DFT results

Calculations on SnGeSi6O16 (space group C2) with PBEsol yield a polycrystalline transverse sound velocity of 3.158 km/s and a Debye temperature from elastic wave velocities of 407.6 K. Calculations on a wurtzite MgO(10-10) slab (14.3 Å film) with PBE yield an IP of 5.2 eV. In the lab, MgO (Fm-3m) shows an ionisation energy of 6.7 eV (MIES). With PBE+D3(BJ), we obtain for VS2 (space group P-3m1) a volume per atom of 16 A^3/atom. With MACE-MPA-0 (machine-learned potential), we obtain for a neutral missing Zr atom (next to 3 C and 3 N) in ScZr2CN2 (space group P3m1) (24-atom cell, from the pure elements) an E_f of 6.1 eV. With HSE06@PBE, we obtain for a neutral Ge vacancy (site 2 of 2) in a sheet of GeAsSe (24-atom cell) an IP of 5.5 eV. Calculations on a Rh3Te2(100) slab (space group Cmcm) (7.4 Å film) with PBE yield a workfunction of 4.5 eV. With PBEsol, we obtain for Co2InSb (space group C2/m) a DOS within ~0.2 eV of EF of 0.752 states/eV per atom. Calculations on a B dopant on a Si site in alpha-cristobalite SiO2 (space group P4_12_12) (1 in 8) with PBEsol yield a total spin magnetic moment of the cell of 1 Bohr magnetons and a largest single-site spin moment (m_max) of 0.252 Bohr magnetons. With rigid-ion Morse (force field), we obtain for a rutile-type ZrO2(001) slab (space group P4_2/mnm) (4.9 Å film) a specific surface energy of 3.1 J/m2. Measurements on ZrO2 (monoclinic, P21/c) find a mean surface energy of 1.9 J/m² (surface enthalpy, derived from experimental data). With HSE06@PBE, we obtain for AlInO3 (space group R3c) a calculated min. direct gap of 4.036 eV. With r2SCAN, we obtain for a FeB-type TiSi(100) slab (space group Pnma) (9.8 Å film) a specific surface energy of 2.5 J/m2. Calculations on Ca2Ge (space group Pnma) with r2SCAN yield a formation energy per atom of -0.7 eV/atom. With rVV10, we obtain for an ordered TiSe0.5S0.5(100) slab (space group Imm2) (4.9 Å film) a workfunction of 4.1 eV. Calculations on BaCa2F6 (space group P-3m1) with SevenNet-l3i5 (machine-learned potential) yield a formation energy per atom of -3.9 eV/atom. With PET-OMat-S+D3(BJ) (machine-learned potential), we obtain for InAlSe3 (space group R3c) a formation energy per atom of -0.6 eV/atom. With PBE+D3, we obtain for a sheet of hexagonal GaTe (space group P63/mmc) (2 layers) an IP of 4.9 eV. Measurements on GaTe (C2/m) find an ionisation energy of 4.95 eV.